DFT results

| Crystal | Case | Functional | Remark | ⁷³Ge quadrupolar coupling constant [MHz] | Quadrupolar asymmetry parameter η_Q | N↑ − N↓ in the atom's Voronoi cell [electrons] |
|---|---|---|---|---|---|---|
| α-quartz GeO2 | germanium monovacancy (V_Ge), charge -3, spin 1/2, about C1 symmetry, nucleus: Ge with 4 O at 1.73 to 1.74 Å, 4.46 Å from the atom with the most spin | HSE06 | this charge is never the stable one | 6.98 | 0.65 | -0.001 |